Computed values

formation of AsH3 and InCl3(H2O) from HCl and InCl2(AsH2)(H2O) in aqueous solution, solutes in molecular (undissociated) form, 1 M in pure water, implicit solvation only | LC-ωPBE-D3(BJ)/SMD//B3LYP-D4 (remark: checked against only a few measurements) | Gibbs energy of reaction at 25 °C -35.2 kJ/mol
neutral Al atom interacting with a neutral Ge atom in vacuum, lowest-lying state found, central collision (b = 0), energy in the centre-of-mass frame | scalar-relativistic CCSD(T) (remark: not checked against measurements) | distance of closest approach (at 1000 eV) 0.4677 Å | distance of closest approach (at 3000 eV) 0.3107 Å
gaseous SnMe3 | PBE0-D3(BJ) | dipole moment 0.38 D | HOMO energy -5.30 eV | calculated HOMO-LUMO gap 2.93 eV | zero-point energy 280.2 kJ/mol | standard entropy at 298 K 373 J/(mol K) | harmonic wavenumber of the strongest infrared band 776 cm-1
single Rh atom on suspended graphene with a one-ring pore (six C atoms removed) and N substituted at its 6 rim sites | r²SCAN+rVV10 (remark: not checked against measurements; the atom falls into the opening, which then holds it; leaving the opening costs more) | barrier to pass through the sheet from where it lands 0.00 eV
atomic O adsorbed on bare β-Mo2N(001), coverage 0.69 per nm² | r²SCAN+rVV10 (remark: this method missed its lab check; the surface is metastable, as it has a lower form) | adsorption energy (negative if bound) -6.14 eV | adsorption energy (against half a free O2 molecule) -3.30 eV
the reaction MoF5(g) + 13/2 SiHCl3(g) → MoSi2(s) + 13/4 SiCl4(g) + 5/4 SiF4(g) + 13/2 HCl(g) | ωB97M(2) with measured sublimation enthalpies and rev-vdW-DF2's formation energy of the solid (remark: the same calculation in ωB97M-V missed its lab check) | reaction enthalpy at 298 K -3.57 eV
YOsB4 (Pbam), after r2SCAN structural relaxation, unit cell with c < a < b | LAK + Boltzmann transport with a constant mean free path (remark: the same calculation in r2SCAN missed its lab check) | apparent carrier density from the size of the mean Hall coefficient at 295 K 0.700 ×10²² cm⁻³ | Hall mobility at 295 K per nm of mean free path 2.93 cm²/(V s)
SiMe3(NMe2) adsorbed on bare amorphous InGaZnO4, coverage 0.86 × 10¹⁴ cm⁻², molecular state | r²SCAN+rVV10 (remark: one small patch, and a learned potential made the glass) | deformation energy of the surface 0.42 eV | deformation energy of the adsorbate 0.27 eV | interaction energy of the deformed adsorbate and surface -2.65 eV | nonlocal dispersion term of the adsorption energy -0.54 eV